* W$_{6}$PS$_{5}$Se$_{6}$, nanosheet, middle dopant–dopant configuration: GGA-PBE (remark: doubtful: the moment doesn't fit the electron count, so bands are partly filled on this k-mesh) net spin moment of the cell 1.015 μB, largest spin moment on one atom 0.085 μB
* wurtzite zinc monosulfide (P6$_{3}$mc), point defect V$_{Zn}^{×}$, supercell of 36 atoms: r²SCAN+rVV10 (remark: doubtful: the moment doesn't fit the electron count, so bands are partly filled on this k-mesh) net spin moment of the cell 1.248 μB, largest spin moment on one atom 0.141 μB
* 21R-carborundum (R3m), point defect Ga$_{Si}$ (site 1 of 7), x_Ga = 14.3%: WC (remark: doubtful) net spin moment of the cell 0.135 μB, largest spin moment on one atom 0.079 μB
* MgZnO$_{2}$ (P3m1), point defect V$_{Zn}^{×}$, supercell of 36 atoms: GGA-PBEsol net spin moment of the cell 2 μB, largest spin moment on one atom 0.253 μB
* HfTiS$_{4}$ (P$\bar{3}$m1), point defect Nb$_{Ti}$, 1-in-4 replacement: r²SCAN+D3(BJ) (remark: doubtful: the moment doesn't fit the electron count, so bands are partly filled on this k-mesh) net spin moment of the cell 0.502 μB, largest spin moment on one atom 0.241 μB
* InGaN$_{2}$ (P$\bar{4}$m2), point defect Eu$_{In}$, doped with 25% europium, biaxially strained by -0.5% in the ordered crystal's own (001) plane: GGA-PBEsol net spin moment of the cell 6 μB, largest spin moment on one atom 5.947 μB
* Cs$_{2}$ScAgCl$_{6}$ (Fm$\bar{3}$m), point defect V$_{Cl}^{×}$, supercell of 30 atoms: AM05 net spin moment of the cell 1 μB, largest spin moment on one atom 0.549 μB
* Ge3Si3N8 (P-6), In substituting for Ge, 1 in 6: PBE+D3(BJ) (remark: doubtful: the moment doesn't fit the electron count, so bands are partly filled on this k-mesh) net spin moment of the cell 0.691 μB, largest spin moment on one atom 0.105 μB
* InGa3TeSe3 (P3m1), Cd substituting for In, 1 in 4: DFT-LDA (remark: doubtful: the moment doesn't fit the electron count, so bands are partly filled on this k-mesh) net spin moment of the cell 0.555 μB, largest spin moment on one atom 0.163 μB
* muriate of potash (Immm), point defect Se$_{Cl}$, biaxial ε$_{∥}$ = -1% on (110), doping level 1/16: GGA-PBEsol net spin moment of the cell 1 μB, largest spin moment on one atom 0.687 μB
* InAlN$_{2}$ (R3m), point defect V$_{Al}^{×}$, supercell of 28 atoms: r2SCAN meta-GGA net spin moment of the cell 3 μB, largest spin moment on one atom 0.480 μB
* Ga$_{2}$SeS (P$\bar{6}$m2), point defect Cl$_{S}$, 1-in-8 replacement: r²SCAN+rVV10 (remark: doubtful: the moment doesn't fit the electron count, so bands are partly filled on this k-mesh) net spin moment of the cell 0.778 μB, largest spin moment on one atom 0.060 μB
* vanadium oxymonochloride (Pmmn), point defect Se$_{Cl}$, 25% Se-doped, under +1.5% (001) epitaxial strain: LDA+U net spin moment of the cell 7 μB
* spinel lithium zinc niobate, point defect V$_{Zn}^{×}$, supercell of 28 atoms: GGA-PBEsol net spin moment of the cell 1.996 μB, largest spin moment on one atom 0.246 μB
* rock-salt CsCl (Fm-3m), Se substituting for Cl, 1 in 16: DFT-LDA net spin moment of the cell 1 μB, largest spin moment on one atom 0.939 μB
* GeSiC$_{2}$ (P3m1), point defect V$_{C}^{×}$ (next to 4 Ge), supercell of 32 atoms: HSE06 hybrid DFT (remark: doubtful) net spin moment of the cell 0.500 μB, largest spin moment on one atom 0.144 μB